Calculated properties

r²SCAN gives La2Ni4Ge3P (space group P4mm) a La 5d partial density of states at the Fermi level per eV per La atom of 0.67, a La 4f partial density of states at the Fermi level per eV per La atom of 0.077, a Ni 3d partial density of states at the Fermi level per eV per Ni atom of 0.74, a Ge 4s partial density of states at the Fermi level per eV per Ge atom of 0.044, a Ge 4p partial density of states at the Fermi level per eV per Ge atom of 0.38 and a P 3p partial density of states at the Fermi level per eV per P atom of 0.20.
r²SCAN predicts that CaPtZn (space group Pnma) has an imaginary part of the interband dielectric function at 3 eV of 10 and an imaginary part of the interband dielectric function at 5 eV of 4.5.
r2SCAN+rVV10 gives Bi8Se7 (space group P-3m1) a mean Bi Bader volume of 29.0 Å3 and a mean Se Bader volume of 31.8 Å3.
r²SCAN gives Y6BiS4 (space group Cmcm) an Y 4d partial density of states at the Fermi level per eV per Y atom of 0.98, a Bi 6s partial density of states at the Fermi level per eV per Bi atom of 0.011, a Bi 6p partial density of states at the Fermi level per eV per Bi atom of 0.081 and a S 3p partial density of states at the Fermi level per eV per S atom of 0.096.
r²SCAN predicts that Rb2PaWO6 (space group Fm-3m) has a reflectance at a wavelength of 450 nm of 12 %, a reflectance at a wavelength of 550 nm of 9 %, a reflectance at a wavelength of 633 nm of 6 % and a reflectance at a wavelength of 650 nm of 6 %.
r2SCAN+rVV10 predicts that K3AcNp2Se6 (space group C2/m) has a N_V (300 K) of 2.8e+19 cm⁻³, an energy separation to the next valence band of the same spin of 0.05 eV and a splitting between the highest spin-up and highest spin-down valence states of 1.64 eV.
r2SCAN+rVV10 predicts that C24H24I6N12O2 (space group P-1) has a 2p orbital population per N atom (occupied states) of 3.4, an occupied N 2p band center relative to the valence band maximum of -4.48 eV, a 5p orbital population per I atom (occupied states) of 5.2 and an occupied I 5p band center relative to the valence band maximum of -1.16 eV.
r2SCAN+U predicts that SrFeBP2O8(OH)2 (space group C2/c) has a shear modulus of 51.2 GPa, a Young's modulus of elasticity of 128 GPa, a Poisson ratio of 0.25, a volumetric mass density of 3.48 g/cm3, a K of 83.1 GPa and a universal anisotropy index (5G_V/G_R + K_V/K_R − 6) of 0.60.